First-principles data

Σ9 (110) twist grain boundary in fcc Ir; DFT-r2SCAN; min. Ir-Ir interatomic distance, d_min 2.45 Å